| crystal | space group | case | functional | remark | result |
|---|---|---|---|---|---|
| amorphous HfO2 with 6.7 OH per nm² | - | band of the Hf-O stretch of OH bonded to two Hf (one mode per cell) at the reacting site after the step O-H* + HfCl4 → O-HfCl3* + HCl, 1.2 nm² cell | r2SCAN+rVV10 | such values missed their lab check in r2SCAN+rVV10; one small patch, and a learned potential made the glass; the product may have lower forms; less sure, as it couples to atoms that were held | harmonic wavenumber 541 cm-1; harmonic wavenumber with D in place of H 503 cm-1 |
| diamond cubic silicon | Fd-3m, #227 | complex formed by substitutional Pt and substitutional S, charge +1, spin 1/2, about C1 symmetry, nucleus: Pt with 3 Si at 2.33 to 2.35 Å and 1 S at 2.45 Å, part of the defect and with the most spin | HSE06 hybrid DFT | transition-metal guests' couplings missed their lab check; much of the isotropic part may be the PAW potential's error; the orbital term is left out, and may be large | principal ¹⁹⁵Pt hyperfine value (smallest in size) 293 MHz; principal ¹⁹⁵Pt hyperfine value (middle in size) -572 MHz; principal ¹⁹⁵Pt hyperfine value (largest in size) -613 MHz; core-polarization part of the isotropic ¹⁹⁵Pt hyperfine coupling -119 MHz |
| 4H-silicon carbide | P6_3mc, #186 | complex formed by a Be dopant on a Si site and interstitial O, 4H polytype, charge -2, on the Si site with 4 C at 1.89 to 1.90 Å, atom: O with 1 C at 1.43 Å, 1 Be at 1.53 Å and 1 Si at 1.82 Å, part of the defect | r2SCAN meta-GGA | - | Bader charge of O (ground state) -1.41 e |
| α-cristobalite SiO2(101) surface with 4.9 single silanol groups per nm² | - | band of the bend of OH bonded to Si (the highest in wavenumber of 3 such; one mode per cell) at the reacting site after the step O-Ru(C5H5)(CO)2* + H2O → O-Ru(OH)(CO)2* + CpH (earlier: RuCpEt(CO)2 binds at O-H and loses Et as C2H6), 1.6 nm² supercell | rev-vdW-DF2 | such values missed their lab check in r2SCAN+rVV10; the product may have lower forms | harmonic wavenumber 1228 cm-1 |
| the reaction Ir(hfac)(CO)2(g) + 1/4 B2H6(g) → Ir(s) + 1/2 BH2OC(CF3)(CHC(CF3)(O))(g) + 1/2 Hhfac(g) + 2 CO(g) | - | Hhfac: hexafluoroacetylacetone (enol), hfac: hexafluoroacetylacetonate | ωB97M-V with measured sublimation enthalpies | this method missed its lab check | reaction enthalpy at 298 K 0.13 eV |
| bimolecular abstraction CuCl + GeH3 → Cu + GeH3Cl in the gas phase | - | - | CCSD(T)//ωB97X-D3(BJ) | the same calculation in ωB97M-V missed its lab check on activation energies; its basis overbinds saddles with such heavy atoms, so the barrier is probably too low | activation enthalpy at 298 K (from separated reactants, doublet path) -33.9 kJ/mol |
| cubic La2O3 | Ia-3 | interstitial Ru | r2SCAN with HSE06 band edges | a lower state may be missing; less sure for a partly filled d or f shell; r2SCAN misplaces the host's 4f levels; the host's gap may be too narrow | transition level above valence band (+3/+2) 1.73 eV; transition level below conduction band (+3/+2) 3.20 eV; transition level above valence band (+2/+1) 3.23 eV; transition level below conduction band (+2/+1) 1.69 eV; transition level above valence band (+1/0) 3.57 eV; transition level below conduction band (+1/0) 1.36 eV |
| In-Ga-Zn oxide (amorphous, 3:2:1 metal atomic ratio) | - | H atom (neighbours In at 1.76 Å (which has 4 O), Zn at 2.08 Å (4 O); nearest O at 2.53 and 2.71 Å) at interstitial H (charge -1; as H on metal; nearest metals In at 1.8 Å, Zn at 2.1 Å, Ga at 2.7 Å, Zn at 3.1 Å and Ga at 3.5 Å) | r2SCAN meta-GGA | such values missed their lab check, which had only other elements; a learned potential made the glass; usually not the lowest form at this charge | quadrupole coupling C_Q of ²H 0.059 MHz; field-gradient asymmetry η 0.14 |
| wurtzite Al0.75Sc0.25N with C on 4.17% of the anion sites and O on 4.17% of the anion sites | - | stress-free, one quasi-random Al36Sc12C2N44O2 cell, uniform polarization reversal through the layered hexagonal structure | DFT-LDA | not checked against measurements | switching barrier 76.1 meV per formula unit; energy of the reversed state relative to the start, with the dopants left in place 3.6 meV per formula unit; spontaneous polarization (half the charge switched along c) 108.7 μC/cm² |
| cubic cobalt disilicide | Fm-3m, #225 | interstitial Cr (Cr_{i}) diffusion | PBEsol on r2SCAN geometries | - | magnetic moment of Cr (in the lowest state) 1.11 μB |
| CuAu-I ordered InGaAs2 | P-4m2 | Cu on Ga's site, net spin 1 μB at charge -1 and 0 μB at charge -2 | HISS | such values missed their lab check | vertical emission energy if radiative (electron capture at charge -1) 0.31 eV; vertical photoionization energy (electron release from charge -2) 0.52 eV; vertical emission energy if radiative (hole capture at charge -2) 0.42 eV; vertical photoionization energy (hole release from charge -1) 0.63 eV |
| rutile tin dioxide | - | Ag dopant on a Sn site, charge -1, spin 1, about D2h symmetry, nucleus: Sn with 6 O at 2.02 to 2.08 Å, 3.72 Å from the atom with the most spin, mean of 4 alike | HSE06 hybrid DFT | the isotropic part lacks core polarization | principal ¹¹⁹Sn hyperfine value (smallest in size) -1.55 MHz; principal ¹¹⁹Sn hyperfine value (middle in size) -1.64 MHz; principal ¹¹⁹Sn hyperfine value (largest in size) -9.91 MHz |
| the aqueous cleavage of the Ti-O bond of Ti(OH)3-OTi(OH)3 (a cluster model of TiO2) by H3PO4 | - | no further explicit waters, etchant at 1 mol/L, a path on which the metal first binds the new group | r2SCAN-D4/SMD//B3LYP-D4 | this method missed its lab check; the change with temperature is unreliable; the metal has fewer neighbors than in many solids, so may react far more easily than its film; the metal may hold too few waters; ωB97M-V's barriers on metals are below measured ones; forms with a further bridge, which can be much lower, were left out | log10 of the Eyring rate per bond in s⁻¹ (80 °C, 1 mol/L of etchant) 4.1; log10 of the Eyring rate per bond in s⁻¹ (160 °C, 1 mol/L of etchant) 5.6 |
| the aqueous cleavage of the Si-N bond of Si(NH2)2(OH)-NHSiH3 (a cluster model of silicon nitride) by H3PO4 | - | 2 further explicit waters, etchant at 1 mol/L, associative path | LC-ωPBE-D3(BJ)/SMD//B3LYP-D4 | this method missed its lab check | Gibbs energy of the third intermediate relative to the separated reactants (adduct, 25 °C) -70.8 kJ/mol; Gibbs energy of the fourth transition state relative to the separated reactants (Si-N breaks, 25 °C) -41.2 kJ/mol; Gibbs energy of the product complex relative to the separated reactants (25 °C) -54.9 kJ/mol |
| Mo3Si | Pm-3n | Br trapped at a vacancy of Mo, Br next to 6 Mo and 3 Si | r2SCAN meta-GGA | - | vibrational energy ħω of Br in the fixed host (lowest of three modes) 14 meV; vibrational energy ħω of Br in the fixed host (middle of three modes) 25 meV; vibrational energy ħω of Br in the fixed host (highest of three modes) 29 meV |
| zincblende cadmium telluride | F-43m, #216 | interstitial Si | r2SCAN+rVV10 with HSE06 band edges | a lower state may be missing; spin-orbit coupling matters here, and is left out | transition level above valence band (+2/0) 1.05 eV; transition level below conduction band (+2/0) 0.52 eV |